With PET-MAD-S 1.6 (machine-learned potential), we obtain for KSrN (space group P42/mmc) a mean atomic volume of 26.1 Å3/atom.

With DFT (PBEsol), we obtain for Ru6Ge2Si (space group P-6) (on the lattice of Pd6Ge2Si) a net spin moment of 0.16 μ_B/atom.

Calculations on orthorhombic ordered GaP0.75As0.25 (space group Amm2, #38) (uniaxial [100] strain of +2.25%) with DFT (PBEsol) yield a total energy per atom referenced to zero strain of 4.121 meV atom⁻¹ and a uniaxial tensile stress (negative in compression) of 2.801 GPa.

Calculations on scheelite-type zirconium silicate (-2% (100) biaxial strain) with r2SCAN meta-GGA yield a directional harmonic mean hole mass ⟨1/m_h*⟩⁻¹ of 1.325 m_0.

With DFT (PBE), we obtain for CsHgIBr2 (space group P4/mmm) a ΔH_f of -1.00 eV per atom.

With GFN1-xTB (tight binding), we obtain for tetragonal ordered Sn0.125Si0.875 (space group I-42m, #121) (cell parameters taken from GeSi7) a bulk modulus K of 100 GPa.

Calculations on tetragonal Cu8GdGe2Ni (space group I4_1/amd, #141) with PBE+U yield a maximum spin magnetic moment on a single atom of 6.920 μ_B.

Calculations on tetragonal Bi2O6RuTi (space group P4/mmm, #123) with DFT (PBEsol) yield a DOS near E_F (about ±0.2 eV) of 0.466 states/eV per atom, a spin polarization P close to the Fermi level of -13.53 % and a maximum spin magnetic moment on a single atom of 0.381 μ_B.

Calculations on orthorhombic Ag5BiCl2S4 (space group Amm2, #38) with DFT (PBEsol) yield a mean atomic volume of 22.4 Å3/atom.

With r2SCAN meta-GGA, we obtain for rhombohedral ordered ZnS0.2Te0.8 (space group R3m, #160) a cell length a of 4.230 Å, a unit-cell edge length c of 51.69 Å, a theoretical density of 5.407 g cm⁻³ and an avg. NN distance r_NN of 2.549 Å.

Calculations on trigonal AsBi5Se3Te3 (space group P3m1, #156) with PBE+D3(BJ) yield a cell length a of 4.242 Å, a unit-cell edge length c of 22.93 Å, a theoretical density of 8.082 g cm⁻³ and an avg. NN distance r_NN of 2.964 Å.

With PBE+D3(BJ), we obtain for trigonal ordered WSe1.25Te0.75 (space group P3m1, #156) a ΔH_f of -0.35 eV per atom.

Experiment gives MnPdSb (F-43m) a saturation moment per atom of 1.32 μB (C1b). Calculations on half-Heusler MnPdSb (space group F-43m) with r2SCAN meta-GGA yield a net spin moment of 1.41 μ_B/atom.

With SevenNet-l3i5 (machine-learned potential), we obtain for trigonal Al2Co8NbTi (space group P3m1, #156) a mean atomic volume of 12.1 Å3/atom.

Calculations on ZnPbO2 (space group P4mm) (-0.8% uniaxial strain along [110]) with rev-vdW-DF2 yield a total energy per atom referenced to zero strain of 0.554 meV atom⁻¹ and a uniaxial tensile stress (negative in compression) of -1.350 GPa.

Calculations on tetragonal B2Co4IrNb3 (space group P4/mbm, #127) with DFT (PBE) yield a maximum spin magnetic moment on a single atom of 0.000 μ_B.

Calculations on B20 AuBe with DFT-LDA yield a bulk modulus K of 178 GPa.

Calculations on NiCu6Al (space group R-3m) with EAM (force field) yield a mean atomic volume of 12.8 Å3/atom.

Calculations on CdI2-type palladium ditelluride with WC yield a DOS near E_F (about ±0.2 eV) of 0.494 states/eV per atom.

Experiment gives Sc2O3 (Ia-3) a formation enthalpy of -1908.7 kJ/mol (298 K). With r2SCAN+rVV10, we obtain for rhombohedral Sc2O3 (scandia) (space group R-3c, #167) (remark: doubtful: it includes the strain energy of another functional's geometry) a ΔH_f of -3.91 eV per atom.

Calculations on hexagonal SbSe4V (space group P-6m2, #187) (+1% (0001) biaxial strain) with DFT-LDA yield a net spin moment of 0.14 μ_B/atom.

Calculations on V7Co6B2C6 (space group P6/m) with DFT (PBE) yield a net spin moment of 0.23 μ_B/atom.

With DFT (PBEsol), we obtain for rhombohedral ordered In0.8Ga0.2P0.6Sb0.4 (space group R3m, #160) (-1.5% (0001) biaxial strain) a mean atomic volume of 27.3 Å3/atom.

Calculations on rhombohedral Fe3GaO6 (space group R3, #146) (+1% (0001) biaxial strain) with MACE-MPA-0 (machine-learned potential) yield a mean atomic volume of 10.7 Å3/atom.